{"compound": "Co2PtGe", "space_group": "Fm-3m", "method": "SevenNet-l3i5 (machine-learned potential)", "elastic stiffness constant C11 [GPa]": 246.6, "elastic stiffness constant C12 [GPa]": 274.0, "elastic stiffness constant C44 [GPa]": 76.70}
{"compound": "Au2Cu2InAg", "space_group": "I4mm", "method": "MACE-MPA-0 (machine-learned potential)", "elastic stiffness constant C11 [GPa]": 106.3, "elastic stiffness constant C12 [GPa]": 77.28, "elastic stiffness constant C13 [GPa]": 71.88, "elastic stiffness constant C33 [GPa]": 109.0, "elastic stiffness constant C44 [GPa]": -6.97}